With DFT (r2SCAN), we obtain for the (11-21) surface of MgRh6P4 (P-6m2) an E_surf of 1.48 J m-2.
With r2SCAN+rVV10, we obtain for ZnAl2Si (P4/mmm) an enthalpy of formation of 0.19 eV/atom.
Calculations on tetragonal CuIn2PSe2 (I-4m2) with DFT (r2SCAN) yield a shear modulus G of 26 GPa and a Young's modulus (Y) of 70 GPa.
With Boltzmann transport at a constant relaxation time (r2SCAN's bands fitted to HSE06's, with spin-orbit coupling), we obtain for tetragonal Zn4Se3S (I-42m) (temperature: 600, bands: hse06, doping: 19) a Seebeck coefficient at 600 K and an electron concentration of 10¹⁹ cm⁻³ in the constant relaxation time approximation of -162 μV/K, a conductivity effective mass m*c for 10¹⁹ cm⁻³ n-type doping at 600 K of 0.18 m_e, a complexity factor at 600 K under 10¹⁹ cm⁻³ electron doping of 0.9, a peak thermoelectric power factor (PF) for electrons at 600 K with a constant relaxation time of 10 fs of 4.3 μW/(cm K²), an n-type PF_max (best axis, 600 K, τ = 10 fs) of 4.3 μW/(cm K²) and a ratio of the maximum n-type power factor along the best axis to the worst-axis power factor at the same carrier concentration and 600 K of 1.0.
With hybrid DFT (HSE06), we obtain for rhombohedral Mg3Ga2S6 (magnesium gallium sulfide) (R3) (temperature: 300) a κL along c at 300 K (HSE06, phonon BTE) of 6.20 W/(m·K).
Calculations on orthorhombic Fe3Al2Si4 (iron aluminum silicide) (Cmcm) with phonons alone in r2SCAN, at 300 K yield an electron MFP at 300 K from r²SCAN of 13.3 nm.
Calculations on triclinic silver dichromate (P-1) with DFT (r2SCAN) yield a magnetic moment of 0.00 Bohr magnetons per atom.
Calculations on a (012) slab of orthorhombic Ti2Si3 (titanium silicide) (Fmmm) with DFT (r2SCAN) yield a WF of 4.33 eV.